Simulation summary

Task: estimate the r2SCAN result for YSbO4 in #13 (temperature: 300).
Answer: c-axis lattice thermal conductivity at 300 K from the Boltzmann transport equation with r2SCAN 7.94 W/m-K

Task: estimate the r2SCAN+rVV10 result for Be2SiTe4 in #82 (temperature: 300).
Answer: c-axis lattice thermal conductivity at 300 K from the Boltzmann transport equation with r2SCAN 10.08 W/m-K

Task: estimate the r2SCAN+rVV10 result for BHS in P63mc (temperature: 300, grain: 20).
Answer: c-axis lattice thermal conductivity at 300 K from the Boltzmann transport equation with r2SCAN 2.23 W/m-K

Q: What does r2SCAN give for MgB2C2 in #58 (temperature: 300)?
A: The c-axis lattice thermal conductivity at 300 K from the Boltzmann transport equation with r2SCAN is 81.77 W/m-K and the r2SCAN isotope effect P = (κ_pure − κ_nat)/κ_nat on the lattice thermal conductivity at 300 K is 15.0 %.

Task: estimate the r2SCAN+rVV10 result for Cd2AuGaTe4 in #121 (temperature: 300).
Answer: c-axis lattice thermal conductivity at 300 K from the Boltzmann transport equation with r2SCAN 0.56 W/m-K

Task: estimate the r2SCAN+rVV10 result for Rb8In27Sb19 in #146 (temperature: 300).
Answer: c-axis lattice thermal conductivity at 300 K from the Boltzmann transport equation with r2SCAN 0.43 W/m-K

Task: estimate the r2SCAN result for CoAlO3 in #148 (temperature: 300, grain: 20).
Answer: c-axis lattice thermal conductivity at 300 K from the Boltzmann transport equation with r2SCAN 41.82 W/m-K

Q: What does r2SCAN+rVV10 give for Sr2ZnAs2 in Ibam (temperature: 300)?
A: The c-axis lattice thermal conductivity at 300 K from the Boltzmann transport equation with r2SCAN is 2.49 W/m-K.

Q: What does r2SCAN+rVV10 give for Rb3AsTe3 in C2/c (temperature: 300)?
A: The c-axis lattice thermal conductivity at 300 K from the Boltzmann transport equation with r2SCAN is 0.33 W/m-K.

Task: estimate the r2SCAN result for CaTh2CuAs3Te in C2 (temperature: 300).
Answer: c-axis lattice thermal conductivity at 300 K from the Boltzmann transport equation with r2SCAN 1.09 W/m-K

Task: estimate the r2SCAN result for Y5Ni4AuSnSb4 in #82 (temperature: 300).
Answer: c-axis lattice thermal conductivity at 300 K from the Boltzmann transport equation with r2SCAN 3.48 W/m-K

Task: estimate the r2SCAN result for Be2B2O5 in #4 (temperature: 300).
Answer: c-axis lattice thermal conductivity at 300 K from the Boltzmann transport equation with r2SCAN 63.03 W/m-K

Q: What does r2SCAN give for Ag4CdSi2Te7 in #5 (temperature: 300)?
A: The c-axis lattice thermal conductivity at 300 K from the Boltzmann transport equation with r2SCAN is 0.61 W/m-K.

Task: estimate the r2SCAN result for ScTi4Ni4CuGe5 in #160 (temperature: 300).
Answer: c-axis lattice thermal conductivity at 300 K from the Boltzmann transport equation with r2SCAN 11.32 W/m-K and r2SCAN isotope effect P = (κ_pure − κ_nat)/κ_nat on the lattice thermal conductivity at 300 K 7.3 %

Task: estimate the r2SCAN result for Ba4Al6O13 in #217 (temperature: 300).
Answer: c-axis lattice thermal conductivity at 300 K from the Boltzmann transport equation with r2SCAN 1.61 W/m-K

Q: What does r2SCAN give for ZnGa4ON4 in #160 (temperature: 300, grain: 20)?
A: The c-axis lattice thermal conductivity at 300 K from the Boltzmann transport equation with r2SCAN is 46.76 W/m-K.